First-principles data

Within TASK, interstitial H near the interface of amorphous HfO2 on monolayer WS2 (0.4 Å into the monolayer WS2 from interface 2, bonded to 1 O at charge +1, bonded to 1 Hf at charge -1) (remark: one site in one model; one charge is only metastable; the same calculation in HSE06 missed its lab check) is found to have a thermodynamic charge transition level ε(+1/0) relative to the valence band maximum of monolayer WS2 of 4.20 eV and a thermodynamic charge transition level ε(+1/-1) relative to the valence band maximum of monolayer WS2 of 2.60 eV.